DFT results

| Compound | System | Theory | Remark | Result |
|---|---|---|---|---|
| non-crystalline In–Ga–Zn oxide with [In]:[Ga]:[Zn] = 2:2:1 | 28 Ga atoms, defect-free quenched configuration #2 | r2SCAN | such values missed their lab check; a learned potential made the glass | absolute gallium-71 quadrupolar coupling C_Q averaged over all gallium atoms 15.8 MHz; mean absolute value of C_Q (eQV_zz/h) for ⁷¹Ga in the 21 GaO4 units 16.6 MHz; mean absolute value of C_Q (eQV_zz/h) for ⁷¹Ga in the 7 GaO5 units 13.2 MHz |
| non-crystalline In–Ga–Zn oxide with [In]:[Ga]:[Zn] = 2:1:1 | 18 Ga atoms, defect-free quenched configuration #7 | LAK on r2SCAN geometries | such values missed their lab check; a learned potential made the glass | absolute gallium-71 quadrupolar coupling C_Q averaged over all gallium atoms 17.2 MHz; mean absolute value of C_Q (eQV_zz/h) for ⁷¹Ga in the 15 GaO4 units 17.6 MHz; mean absolute value of C_Q (eQV_zz/h) for ⁷¹Ga in the 3 GaO5 units 15.0 MHz |
| InGaZnO₄ (amorphous, low density, 4.75 g/cm³) | 24 Ga atoms, defect-free quenched configuration #5 | r2SCAN | such values missed their lab check; a learned potential made the glass | absolute gallium-71 quadrupolar coupling C_Q averaged over all gallium atoms 16.8 MHz; mean absolute value of C_Q (eQV_zz/h) for ⁷¹Ga in the 20 GaO4 units 17.7 MHz; mean absolute value of C_Q (eQV_zz/h) for ⁷¹Ga in the 4 GaO5 units 12.3 MHz |
| non-crystalline In–Ga–Zn oxide with [In]:[Ga]:[Zn] = 4:2:3 | 16 Ga atoms, defect-free quenched configuration #3 | r2SCAN | such values missed their lab check; a learned potential made the glass | absolute gallium-71 quadrupolar coupling C_Q averaged over all gallium atoms 15.2 MHz; mean absolute value of C_Q (eQV_zz/h) for ⁷¹Ga in the 12 GaO4 units 15.0 MHz; mean absolute value of C_Q (eQV_zz/h) for ⁷¹Ga in the 4 GaO5 units 16.0 MHz |
| amorphous In-Ga-Zn oxide (In:Ga:Zn = 3:1:1) | 14 Ga atoms, defect-free, quenched sample 2 | r2SCAN | such values missed their lab check; a learned potential made the glass | absolute gallium-71 quadrupolar coupling C_Q averaged over all gallium atoms 15.7 MHz; mean absolute value of C_Q (eQV_zz/h) for ⁷¹Ga in the 7 GaO4 units 19.2 MHz; mean absolute value of C_Q (eQV_zz/h) for ⁷¹Ga in the 7 GaO5 units 12.2 MHz |
| amorphous In-Ga-Zn oxide (In:Ga:Zn = 2:1:2) | 14 Ga atoms, defect-free, quenched sample 2 | HSE06 on r2SCAN geometries | such values missed their lab check; a learned potential made the glass | absolute gallium-71 quadrupolar coupling C_Q averaged over all gallium atoms 17.9 MHz; mean absolute value of C_Q (eQV_zz/h) for ⁷¹Ga in the 7 GaO4 units 16.2 MHz; mean absolute value of C_Q (eQV_zz/h) for ⁷¹Ga in the 7 GaO5 units 19.6 MHz |
| non-crystalline In–Ga–Zn oxide with [In]:[Ga]:[Zn] = 1:3:2 | 36 Ga atoms, defect-free quenched configuration #4 | r2SCAN with semicore states | such values missed their lab check; a learned potential made the glass | absolute gallium-71 quadrupolar coupling C_Q averaged over all gallium atoms 17.7 MHz; mean absolute value of C_Q (eQV_zz/h) for ⁷¹Ga in the 30 GaO4 units 17.1 MHz; mean absolute value of C_Q (eQV_zz/h) for ⁷¹Ga in the 6 GaO5 units 20.8 MHz |
| non-crystalline In–Ga–Zn oxide with [In]:[Ga]:[Zn] = 1:1:2 | 18 Ga atoms, defect-free quenched configuration #6 | HSE06 on r2SCAN geometries | such values missed their lab check; a learned potential made the glass | absolute gallium-71 quadrupolar coupling C_Q averaged over all gallium atoms 16.8 MHz; mean absolute value of C_Q (eQV_zz/h) for ⁷¹Ga in the 16 GaO4 units 17.4 MHz |
| amorphous In-Ga oxide (In:Ga = 1:1) | 36 Ga atoms, defect-free, quenched sample 1 | r2SCAN with semicore states | such values missed their lab check; a learned potential made the glass | absolute gallium-71 quadrupolar coupling C_Q averaged over all gallium atoms 17.6 MHz; mean absolute value of C_Q (eQV_zz/h) for ⁷¹Ga in the 21 GaO4 units 19.0 MHz; mean absolute value of C_Q (eQV_zz/h) for ⁷¹Ga in the 13 GaO5 units 15.3 MHz |